DFT results

SevenNet-l3i5 (machine-learned potential) gives Ru2Co3Ni3 (space group P-4m2) a VRH shear modulus G of 104.1 GPa, a Young's modulus (Voigt–Reuss–Hill average) of 272.4 GPa, an elastic tensor component C11 of 315.9 GPa, an elastic tensor component C12 of 202.9 GPa, an elastic tensor component C13 of 193.7 GPa and an elastic tensor component C33 of 318.2 GPa.